PBEsol predicts that RhB (Immm) has a total EPC strength λ of 0.649 and a mean free path l_e of conduction electrons at 300 K of 3.757 nm.
PET-OMat-S (machine-learned potential) predicts that tetragonal Al₄PAs₂Sb (#111) (+2.4% [110] uniaxial strain) has a lattice thermal conductivity (κ_xx + κ_yy + κ_zz)/3 at 300 K of 31.35 W m-1 K-1, an in-plane (⊥ c) lattice thermal conductivity at 300 K of 31.21 W m-1 K-1, a lattice thermal conductivity κ_L along c at 300 K of 31.63 W m-1 K-1 and an isotopically pure lattice thermal conductivity κ_pure at 300 K, averaged over x, y and z of 31.91 W m-1 K-1.